DFT results

RhAsS (space group P2₁3) | r²SCAN+rVV10 | crystallographic density Dx 7.18 g/cm³ | energy relative to the most stable decomposition products 7 meV/atom | cohesive energy of the solid 4.75 eV per atom [lab value: RhAsS (pyrite type, Pa-3): density 7.22 g/cm³ (298 K, X-ray density)]
orthorhombic ruthenium ditelluride | r²SCAN | crystallographic density Dx 8.53 g/cm³ | energy relative to the most stable decomposition products -398 meV/atom | cohesive energy of the solid 4.01 eV per atom [lab value: RuTe2 (pyrite, Pa-3): density 9.066 g/cm³]
LaPd₂Al₃ (space group P6/mmm) | r²SCAN+rVV10 | crystallographic density Dx 6.50 g/cm³ | energy relative to the most stable decomposition products -50 meV/atom | cohesive energy of the solid 4.93 eV per atom | DOS(EF) 0.42 per eV per atom
GeBrF5 (space group C2/c) | r²SCAN+rVV10 | crystallographic density Dx 3.68 g/cm³ | energy relative to the most stable decomposition products 58 meV/atom | cohesive energy of the solid 3.39 eV per atom
Rb₂Au₃ (space group P4₃32) | r²SCAN | crystallographic density Dx 8.40 g/cm³ | energy relative to the most stable decomposition products 132 meV/atom | cohesive energy of the solid 2.56 eV per atom | DOS(EF) 0.29 per eV per atom
EuSnCl₄ (space group P4/mmm) | r²SCAN+rVV10 | crystallographic density Dx 4.22 g/cm³ | cohesive energy of the solid 3.84 eV per atom | DOS(EF) 0.20 per eV per atom
Sc₃SiS₂ (space group Immm) | r²SCAN | crystallographic density Dx 3.36 g/cm³ | energy relative to the most stable decomposition products 9 meV/atom | DOS(EF) 0.29 per eV per atom
Rb₂Pt₃Te₄ (space group Fmmm) | r²SCAN+rVV10 | crystallographic density Dx 7.54 g/cm³ | energy relative to the most stable decomposition products 32 meV/atom | cohesive energy of the solid 4.00 eV per atom
HgIn (space group R-3m) | r²SCAN | crystallographic density Dx 10.16 g/cm³ | cohesive energy of the solid 1.45 eV per atom | DOS(EF) 0.43 per eV per atom
Os2NbGa (space group Fm-3m) | r²SCAN | crystallographic density Dx 15.10 g/cm³ | cohesive energy of the solid 6.69 eV per atom | DOS(EF) 0.065 per eV per atom
NaCaNi₂O₄ (space group P2/m) | r²SCAN | crystallographic density Dx 4.88 g/cm³ | energy relative to the most stable decomposition products 65 meV/atom | cohesive energy of the solid 4.71 eV per atom | DOS(EF) 0.43 per eV per atom
tetragonal LiYO₂ (space group I4₁/amd) | r²SCAN | crystallographic density Dx 4.16 g/cm³ | energy relative to the most stable decomposition products 30 meV/atom | cohesive energy of the solid 5.98 eV per atom [lab value: LiYO2 (phase not stated): density 4.12 g/cm³]
Ag2CdTeI2 (space group Imm2) | r²SCAN+rVV10 | crystallographic density Dx 5.65 g/cm³ | energy relative to the most stable decomposition products 76 meV/atom | cohesive energy of the solid 2.50 eV per atom
YNiSi (space group P-6m2) | PBEsol | crystallographic density Dx 5.61 g/cm³ | DOS(EF) 0.81 per eV per atom
Hf2BBi (space group P-6m2) | r²SCAN+rVV10 | crystallographic density Dx 12.25 g/cm³ | cohesive energy of the solid 5.76 eV per atom | DOS(EF) 0.366 per eV per atom
Cs₂LiPS₄ (space group Fddd) | r²SCAN | crystallographic density Dx 2.88 g/cm³ | energy relative to the most stable decomposition products -38 meV/atom | cohesive energy of the solid 3.48 eV per atom
AgLuSe₂ (space group P2₁2₁2₁) | r²SCAN | crystallographic density Dx 7.65 g/cm³ | energy relative to the most stable decomposition products 6 meV/atom | cohesive energy of the solid 4.42 eV per atom [lab value: density 7.64 g/cm³ (orthorhombic, AgErSe2 type, X-ray density)]
TaSeF₃ (space group Imm2) | r²SCAN+rVV10 | crystallographic density Dx 5.39 g/cm³ | energy relative to the most stable decomposition products 181 meV/atom | cohesive energy of the solid 5.31 eV per atom
BeS (space group Pm-3n) | r²SCAN | crystallographic density Dx 1.89 g/cm³ | energy relative to the most stable decomposition products 194 meV/atom | cohesive energy of the solid 4.40 eV per atom [lab value: BeS (F-43m): cohesive energy 199.7 kcal/mol; BeS (ZnS type, F-43m): density 2.36 g/cm³]
orthorhombic silver aluminate | r²SCAN | crystallographic density Dx 5.44 g/cm³ | energy relative to the most stable decomposition products 83 meV/atom | cohesive energy of the solid 5.14 eV per atom
ZrTa₂Tc₂Os (space group Pmma) | r²SCAN | crystallographic density Dx 14.11 g/cm³ | energy relative to the most stable decomposition products 17 meV/atom | cohesive energy of the solid 7.62 eV per atom | DOS(EF) 0.21 per eV per atom
CeIrGa₂ (space group Cmcm) | r²SCAN | crystallographic density Dx 10.44 g/cm³ | cohesive energy of the solid 4.97 eV per atom | DOS(EF) 1.056 per eV per atom
MgAl₂Se₄ (space group R3̄m) | r²SCAN+rVV10 | crystallographic density Dx 3.90 g/cm³ | energy relative to the most stable decomposition products 23 meV/atom | cohesive energy of the solid 4.00 eV per atom
Hf₂NCl₂ (space group R3̄m) | r²SCAN+rVV10 | crystallographic density Dx 8.73 g/cm³ | cohesive energy of the solid 6.02 eV per atom | DOS(EF) 0.19 per eV per atom